DFT results

Rb6TiVO7 in No. 7 by DFT (r2SCAN) => magnetization M 0.07 μB/atom
Mn2FeNi9 in No. 123 by r2SCAN+rVV10 => magnetization M 1.37 μB/atom
nickel by PBEsol+SOC => magnetization M 0.66 μB/atom [measured: saturation moment per atom = 0.6 μB (fcc)]
ScFe2VO6 in No. 36 by DFT (r2SCAN) => magnetization M 0.00 μB/atom